- gas-phase dissociative ionization e⁻ + Ru(MeCp)(NH2) → Ru(NH2) + MeCp⁺ + 2 e⁻: PBE0-D3(BJ)//ωB97X-D3(BJ) (remark: not checked against measurements; a ground state's spin is unsure) 0 K thermochemical threshold energy 12.23 eV